formula	theory	shortest Mo_ads–Mo_surf distance [angstrom]	minimum adsorbate–surface C–Mo distance [angstrom]	minimum adsorbate–surface H–Mo distance [angstrom]	minimum adsorbate–surface F–Mo distance [angstrom]	adsorbate Mo–C bond length [angstrom]	adsorbate C–H bond length [angstrom]
Mo(C2H5)F2* on Mo(110)	rev-vdW-DF2	2.47	2.35	1.97	2.08	2.21	1.17